Simulation summary

crystal	symmetry	system	method	remark	result
CO adsorbed on Co(0001)	-	0.85 nm² cell	rev-vdW-DF2	a forced packing, past saturation	work function at a coverage of 15.3 per nm² 7.58 eV; Bader net charge per adsorbed species (mean) at 15.3/nm² -0.28 e
beta-silicon nitride	P63/m	carbon atom occupying a nitrogen lattice site complexed with an interstitial oxygen atom (C_{N}–O_{i}), charge +2, C1 symmetry, local vibrational mode: the highest of 2, shared by the defect's O and C	PBEsol at r2SCAN's lattice	-	harmonic frequency 1201 cm-1
BN	F-43m	O on N's site next to a vacancy of B, charge -2, atom: O with 3 B at 1.52 Å, part of the defect	r2SCAN ΔSCF	such values missed their lab check	O 1s core-level binding energy shift relative to substitutional O on the N site in charge state +1 -2.85 eV; initial-state O 1s binding-energy shift with respect to the O_N defect with charge +1 -3.42 eV; final-state contribution to the O 1s core-level shift relative to O on the N site in charge state +1 0.57 eV
neutral Kr atom interacting with a neutral Ba atom in vacuum	-	lowest electronic state found, relative to the separate atoms	scalar-relativistic CCSD(T)	not checked against measurements	potential energy of interaction with the atoms 0.9 Å apart 392.6 eV; potential energy of interaction with the atoms 1 Å apart 266.5 eV; potential energy of interaction with the atoms 1.1 Å apart 186.9 eV; potential energy of interaction with the atoms 1.2 Å apart 133.3 eV; potential energy of interaction with the atoms 1.3 Å apart 95.36 eV; potential energy of interaction with the atoms 1.4 Å apart 69.23 eV
gaseous TiCl2(OH)2	-	name: dichlorodihydroxotitanium	ωB97X-D3(BJ)	-	Hirshfeld partial charge on titanium 0.57 e; Hirshfeld charge per Cl atom -0.17 e; Hirshfeld partial charge of each hydroxide ligand -0.11 e
H2O on the α-cristobalite SiO2(101) facet with 4.9 Si–CH3 moieties per nm²	-	coverage 0.61 per nm², intact	r2SCAN+rVV10	-	shortest hydrogen bond (O-H···O), adsorbate H to acceptor 2.15 Å; maximum adsorption-induced O–H bond length change 0.006 Å
interstitial H atom beneath the tetragonal MoSi2(112) surface with Si termination	-	the most weakly bound atom of an adsorbed layer of 9.7 H atoms/nm² (8 per cell), with the others left on the surface, most stable site up to 2.15 Å deep	r2SCAN+rVV10 on rescaled rev-vdW-DF2 geometries	the same calculation in rev-vdW-DF2 missed its lab check on pure metals	energy relative to adsorbed H 1.16 eV
wurtzite aluminum nitride	P63mc	carbon atom occupying an aluminum lattice site (C_{Al}), charge -1, atom: N with 1 C at 1.59 Å and 3 Al at 1.91 to 1.93 Å, 1.6 Å from the defect	PBEsol ΔSCF on r2SCAN geometries	such values missed their lab check	N 1s BE shift vs. pristine crystal 0.16 eV
lone antimony adatom on suspended monolayer graphene with a subnanometre one-ring pore (six C atoms removed) whose 6 edge atoms are each capped by one fluorine atom	-	-	RPBE on r2SCAN+rVV10 geometries	not checked against measurements; a trap on the path costs more to leave; the highest hop lies on one face, not in the crossing; assumes that the spin changes freely	through-plane migration barrier across the sheet from the landing site 1.86 eV
InGaZnO4 (amorphous, quench rate = 3 K/ps)	-	O atom (bonded to 1 In and 3 Ga; 3.68 Å from the defect) at an O vacancy holding two H (charge +2; as one H on metal and a hydroxyl; the missing O was bonded to 3 In and 1 Zn; nearest metals In at 2.1 Å, In at 2.1 Å, In at 2.6 Å, Zn at 2.7 Å and Ga at 3.2 Å)	DFT (r2SCAN)	such values missed their lab check; a learned potential made the glass	oxygen-17 quadrupolar coupling C_Q -2.70 MHz; quadrupolar asymmetry 0.42
reaction of the HF2⁻ anion with Si(OH)3–NHCH3 (model compound for SiCN) that cleaves the Si–N linkage in water	-	3 further explicit waters, etchant at 1 mol/L, associative path	DLPNO-CCSD(T)/CBS//B3LYP-D4 plus ωB97M-V/SMD solvation	this method missed its lab check; ωB97M-V's Si-N barriers are far below those from measured etch rates	free energy of activation ΔG_act (25 °C, max. rise from reactants or any prior minimum) 29.6 kJ mol⁻¹; log10(k_Eyring/s⁻¹) per bond at 25 °C with 1 mol/L etchant 7.6
RuAl (CsCl prototype), Σ5 (310)[001] symmetric tilt GB, Si on Al site	-	one solute atom per 0.84 nm²	DFT-PBEsol	not checked against measurements	change in Griffith work of interfacial separation per solute atom (Rice-Wang, negative if embrittling), solute at the energetically preferred site on either fracture surface 0.19 eV
amorphous In-Ga-Zn oxide (In:Ga:Zn = 10:1:1)	-	In atom (bonded to 6 O; to 5 O without the defect; 2.60 Å from the defect) at interstitial H (charge -1; as a hydroxyl; nearest metals In at 2.5 Å, In at 2.6 Å, In at 2.8 Å, In at 2.8 Å and Zn at 3.4 Å)	DFT (r2SCAN)	such values missed their lab check, which had only other elements; a learned potential made the glass; it may ionize in a larger cell; metals trap two of the electrons, and in HSE06 such forms are almost never as stable as charge +1	¹¹⁵In NMR quadrupolar coupling parameter C_Q -337 MHz; quadrupolar asymmetry 0.44
epitaxial Zn film lattice-matched in plane to the bare TaC(100) substrate	-	3 monolayers	r2SCAN+rVV10	-	workfunction 4.06 eV; min. distance, first deposited layer to substrate carbon atoms 2.04 Å; net atomic charge from Bader analysis, per first-layer atom 0.17 e; top-layer spin magnetic moment per atom (Hirshfeld, absolute value) 0.00 μB
an isolated pair of neutral Fe and Mo atoms	-	lowest electronic state found, spin-unrestricted	scalar-relativistic r2SCAN	-	twice the total spin projection (2S_z) at 0.6 Å 4; twice the total spin projection (2S_z) at 0.7 Å 2; twice the total spin projection (2S_z) at 0.8 Å 2; twice the total spin projection (2S_z) at 0.9 Å 2; twice the total spin projection (2S_z) at 1 Å 2; twice the total spin projection (2S_z) at 1.5 Å 2
amorphous In-Zn-O with In:Zn = 1:5	-	O atom (bonded to 1 In and 3 Zn; 2.88 Å from the defect) at interstitial H (charge -1; as H on metal; nearest metals Zn at 1.7 Å, Zn at 1.9 Å, Zn at 2.3 Å, Zn at 2.6 Å and Zn at 3.1 Å)	DFT (r2SCAN)	such values missed their lab check; a learned potential made the glass; usually not the lowest form at this charge	oxygen-17 quadrupolar coupling C_Q -2.82 MHz; quadrupolar asymmetry 0.80
an O vacancy in a stack of monoclinic HfO2(010) between TiN(001) electrodes with 3.7 more O per nm²	-	10.0 Å from the electrode's outer plane at interface 1, in the monoclinic HfO2, at a site bonded to 3 Hf, 9.4×10¹³ per cm²	hybrid DFT (HSE06)	one site in one model; another charge is nearly as low	charge state at the electrode Fermi level 1 e; Bader electrons gained by the electrode from the defect 0.58; shortest Hf–Hf interatomic distance across the vacancy 3.44 Å
CH2NH2* → CH2* + NH2* on the Si-terminated TiSi(210) surface (b < c < a)	-	-	RPBE//rev-vdW-DF2	-	forward activation barrier from the adsorbed reactant 1.03 eV
diamond cubic silicon	Fd-3m	tin on a lattice site (Sn_{Si}), in its lowest form at each charge	DFT (r2SCAN)	-	principal value of the isotropic elastic dipole tensor, P, for q = 0 (positive = expansive) 7.1 eV
AlMe3 adsorbed on bare W(110)	-	coverage 0.88 per nm², reacted: split into AlCH3 (on W) and 2 × CH3 (on W), 2 Al-C bonds opened	rev-vdW-DF2	the same calculation in r2SCAN+rVV10 missed its lab check; counts from the monomer, though the vapour can be largely dimers; other products may be lower	adsorption energy with surface reaction, referenced to the gas-phase molecule (exothermic negative) -3.29 eV
elementary step Mo(NH)(CO)* → Mo(NH)* + CO* on the Mo/N termination of β-Mo2N(001)	-	-	optB88-vdW//rev-vdW-DF2	this method puts whole depositions too far uphill; the program warned about an electronic state	reaction energy relative to isolated adsorbed species, without coadsorbate interactions 0.50 eV
gas-phase MgBr(NH2) fragmentation yielding MgBr and NH2	-	-	r2SCAN-D4//ωB97X-D3(BJ)	not checked against measurements	bond dissociation energy at 0 K 3.29 eV
Pt_4/m-HfO2(-111) (clean surface)	-	unreacted with the surface	rev-vdW-DF2	the same calculation in r2SCAN+rVV10 missed its lab check	energy of the heaped or upright form less the flat-lying form -0.70 eV
HfO2/Si(001) interface with a nearby oxygen vacancy	-	6.6 Å into the amorphous HfO2 from interface 2, the lower (001) face of Si against HfO2, at a site bonded to 3 Hf	TASK	one site in one model; shallow levels aren't counted; a lower structure may be missing	most stable charge state over the full Si bandgap 2 e